[rev-vdW-DF2] dissociation of adsorbed Ru(PF3) into adsorbed Ru and adsorbed PF3 on the Ru(0001) surface at an initial oxygen coverage of 9.8 atoms/nm², 1.02 nm² cell (remark: this method missed its lab check on clean surfaces' barriers; the barrier may be too high, as the path starts above the reactants' lowest state; the saddle has no imaginary mode on a rigid slab; the clean surface's value is doubtful): coverage-induced shift of the transition-state energy from its clean-surface value, both relative to the gas phase = 1.73 eV
[optB88-vdW//rev-vdW-DF2] loss of one Cl atom from adsorbed MoCl2 to the Mo(110) surface, leaving MoCl* and Cl*, at a chlorine precoverage of 7.1 atoms per nm², 1.12 nm² cell (remark: the same calculation in rev-vdW-DF2 missed its lab check on clean surfaces' barriers; the saddle has no imaginary mode on a rigid slab; the layer rearranges into a higher form than its reference, and a lower one may exist): coverage-induced shift of the transition-state energy from its clean-surface value, both relative to the gas phase = 2.15 eV
[RPBE//rev-vdW-DF2] reaction Rh(cod)(Cp)* → Rh(cyclo[CCHCHCHCH])(cod)* + H* on Rh(111) precovered with 5.1 O per nm², 1.57 nm² cell, cod: 1,5-cyclooctadiene (remark: the barrier may be too high, as the path starts above the reactants' lowest state): coverage-induced shift of the transition-state energy from its clean-surface value, both relative to the gas phase = 0.25 eV
[rev-vdW-DF2] TiBr4* dissociation to TiBr3* + Br* over Cl-precovered (10.3 nm⁻²), Si-terminated C54-TiSi2(111), 1.36 nm² cell (remark: this method missed its lab check on clean surfaces' barriers; the layer has a lower arrangement that the search missed; the saddle has no imaginary mode on a rigid slab; the surface itself rearranges; counts from the reactant's rearranged layer; the top may be too high, as its layer is in a higher form than the reactant's; may include a further rebuilding of the surface; it binds differently on the clean surface): coverage-induced shift of the transition-state energy from its clean-surface value, both relative to the gas phase = 1.35 eV
[rev-vdW-DF2] reaction Al(C2H5)3* → Al(C2H5)2* + C2H5* on Al/Ni-terminated NiAl(110) precovered with 6.4 Cl per nm², 0.94 nm² cell (remark: this method missed its lab check on clean surfaces' barriers; the layer rearranges into a higher form than its reference, and a lower one may exist; the search may have missed a lower arrangement of the layer; it binds differently on the clean surface): coverage-induced shift of the transition-state energy from its clean-surface value, both relative to the gas phase = 0.34 eV
[r2SCAN+rVV10//rev-vdW-DF2] reaction Ir(cyclo[CCH2CH2CHCHCH2CH2CH])(MeCp)* → Ir(MeCp)* + cyclo[CCH2CH2CHCHCH2CH2CH]* on Ir(111) precovered with 5.0 O per nm², 1.61 nm² cell (remark: the same calculation in rev-vdW-DF2 missed its lab check on clean surfaces' barriers; only an estimate, as no saddle converged; the clean surface's cell may differ in width; the clean surface's value is doubtful): coverage-induced shift of the transition-state energy from its clean-surface value, both relative to the gas phase = 0.82 eV
[RPBE//rev-vdW-DF2] H transfer to the surface (SiH3CH3* → SiH2CH3* + H*) on the Si-terminated (112) slab of tetragonal MoSi2 with a preadsorbed F layer of 14.5 atoms nm⁻², 1.24 nm² cell (remark: the layer has a lower arrangement that the search missed; the surface itself rearranges; the layer rearranges into a higher form than its reference, and a lower one may exist; may include a further rebuilding of the surface; it binds differently on the clean surface): coverage-induced shift of the transition-state energy from its clean-surface value, both relative to the gas phase = 0.98 eV
[optB88-vdW//rev-vdW-DF2] reaction H2* → 2 H* on Al-terminated θ-CuAl2(001) precovered with 2.7 (Cp) per nm², 1.83 nm² cell (remark: the same calculation in rev-vdW-DF2 missed its lab check on clean surfaces' barriers; the clean surface's cell may differ in width): coverage-induced shift of the transition-state energy from its clean-surface value, both relative to the gas phase = 0.38 eV
[r2SCAN+rVV10//rev-vdW-DF2] reaction H2* → 2 H* on Si-terminated CoSi2(111) precovered with 13.5 Si per nm², 1.12 nm² cell (remark: the same calculation in rev-vdW-DF2 missed its lab check on clean surfaces' barriers; the saddle has no imaginary mode on a rigid slab; the clean surface was searched harder than the layer; the clean surface's value is doubtful): coverage-induced shift of the transition-state energy from its clean-surface value, both relative to the gas phase = 0.15 eV